First-principles data

crystal & symmetry & functional & result \\
\hline
monoclinic Ba$_3$Pt$_2$Sn$_4$ & #12 & DFT-r2SCAN & field gradient Vzz (Pt) 20.0 ×10²¹ V/m²; field gradient's asymmetry (Pt) 0.52 \\
rhombohedral NiPd$_2$Au & #166 & DFT-r2SCAN & field gradient Vzz (Au) 6.94 ×10²¹ V/m²; field gradient's asymmetry (Au) 0.00; quadrupole coupling size (Au) 91.8 MHz; highest NQR line (Au) 45.9 MHz \\